DFT results

GaZnBa3 [Amm2, #38], spin-orbit: if heavy / isotropic Eliashberg theory in r²SCAN / superconducting transition temperature from isotropic Eliashberg theory: 0.2 K
Ir4CaSi3 [P4/mmm, #123] / isotropic Eliashberg theory in r²SCAN / superconducting transition temperature from isotropic Eliashberg theory: 0.0 K